Computed values

HISS gives a Mg–N defect pair (Mg_Zn–N_O) in IGZO [P2/m] (cation-ordered model, O sublattice site surrounded by 2 Ga + 2 Zn at 1.99 Å on average, spin moment 2 μB at charge +3 and 1 μB at charge +2, higher-energy local minimum at charge +3) (remark: one charge is never the lowest (negative U); the pair isn't bound at some charges) a mass-weighted structural difference ΔQ = (Σ m_i ΔR_i²)^½ between charge states +3 and +2 of 3.43 amu^½ Å and a maximum ionic displacement between the +3 and +2 charge states of 0.19 angstrom. HISS predicts that an As–As defect pair (As_Si–As_Si) in silicon (total magnetization (μB): 1 for q = +1, 0 for q = 0) (remark: it has rearranged away from the named sites; the pair isn't bound at some charges) has a mass-weighted structural difference ΔQ = (Σ m_i ΔR_i²)^½ between charge states +1 and 0 of 7.69 amu^½ Å and a maximum ionic displacement between the +1 and 0 charge states of 0.84 angstrom. DD-r²SCAN predicts that a substitutional Si impurity at the Al site (Si_Al) in α-alumina [R3̄c] (total magnetization (μB): 0 for q = +1, 1 for q = 0) (remark: one charge is never the lowest (negative U)) has a mass-weighted structural difference ΔQ = (Σ m_i ΔR_i²)^½ between charge states +1 and 0 of 3.30 amu^½ Å and a maximum ionic displacement between the +1 and 0 charge states of 0.37 angstrom. DD-r²SCAN gives a substitutional Sn impurity at the Hf site (Sn_Hf) in hafnon (hafnium silicate) (total magnetization (μB): 0 for q = 0, 1 for q = -1) (remark: one charge is never the lowest (negative U)) a mass-weighted structural difference ΔQ = (Σ m_i ΔR_i²)^½ between charge states 0 and -1 of 2.08 amu^½ Å and a maximum ionic displacement between the 0 and -1 charge states of 0.13 angstrom. DFT-HSE06 gives interstitially incorporated C close to where the Al₂O₃ film meets the 4H-SiC(0001) substrate (0.7 Å into the amorphous Al2O3 from interface 1, the Si face, (0001), of 4H-SiC against Al2O3, bonded to 1 C + 3 Si at charge +2, bonded to 4 Si at charge -2) (remark: one site in one model; includes a wider rearrangement of the stack; the defect moves or rebonds away from this site; not converged with the cell's size; its depth differs with its charge; this method missed its lab check; includes rebonding) a mass-weighted atomic displacement on charge capture or emission, ΔQ (+2/-2) of 19.4 amu^½ Å. DFT-HSE06 gives interstitial H near the interface of Si3N4 on the polar faces of GaN (5.0 Å into the amorphous Si3N4 from interface 1, the Ga face, (0001), of GaN against Si3N4, bonded to 1 N at charge +1, bonded to 1 Si at charge -1) (remark: one site in one model; one charge is only metastable; its depth differs with its charge; this method missed its lab check; includes rebonding) a mass-weighted atomic displacement on charge capture or emission, ΔQ (+1/0) of 6.1 amu^½ Å. DD-r²SCAN predicts that a Ga–H defect pair (Ga_Si–Hᵢ) in 4H-silicon carbide (at the k site of Si, total magnetic moment 1 μ_B for q = -1 and 0 μ_B for q = -2) (remark: one charge is never the lowest (negative U); the pair isn't bound at some charges) has a mass-weighted structural difference ΔQ = (Σ m_i ΔR_i²)^½ between charge states -1 and -2 of 1.14 amu^½ Å and a maximum ionic displacement between the -1 and -2 charge states of 0.22 angstrom. DFT-r2SCAN predicts that Al on Si's site next to As on Si's site in α-quartz SiO2 [P3221] (net spin 1 μB at charge -1 and 0 μB at charge -2) (remark: one charge is never the lowest (negative U); the pair isn't bound at some charges) has a mass-weighted structural difference ΔQ = (Σ m_i ΔR_i²)^½ between charge states -1 and -2 of 2.97 amu^½ Å and a maximum ionic displacement between the -1 and -2 charge states of 0.27 angstrom. DD-r²SCAN gives a substitutional Ti impurity at the Zn site (Ti_Zn) in zinc selenide (total magnetization (μB): 0 for q = +2, 1 for q = +1) a mass-weighted structural difference ΔQ = (Σ m_i ΔR_i²)^½ between charge states +2 and +1 of 2.39 amu^½ Å and a maximum ionic displacement between the +2 and +1 charge states of 0.09 angstrom. HISS gives an In–H defect pair (In_Hf–Hᵢ) in monoclinic hafnium oxide (total magnetization (μB): 0 for q = 0, 1 for q = -1) (remark: one charge is never the lowest (negative U)) a mass-weighted structural difference ΔQ = (Σ m_i ΔR_i²)^½ between charge states 0 and -1 of 2.46 amu^½ Å and a maximum ionic displacement between the 0 and -1 charge states of 0.20 angstrom. DFT-HSE06 predicts that a Mg–H defect pair (Mg_Si–Hᵢ) in β-silicon nitride [P6₃/m] (μ_tot(q = 0) = 1 μB, μ_tot(q = -1) = 0 μB, q = -1 in a metastable atomic configuration) has a mass-weighted structural difference ΔQ = (Σ m_i ΔR_i²)^½ between charge states 0 and -1 of 1.03 amu^½ Å and a maximum ionic displacement between the 0 and -1 charge states of 0.10 angstrom. DFT-HSE06 gives interstitial H near the interface of non-crystalline Al₂O₃ on β-Ga₂O₃(2̄01) (0.2 Å into the β-Ga2O3 from interface 1, bonded to 1 O at charge +1, bonded to 3 Al at charge -1) (remark: one site in one model; one charge is only metastable; this method missed its lab check; includes rebonding) a mass-weighted atomic displacement on charge capture or emission, ΔQ (+1/-1) of 5.4 amu^½ Å.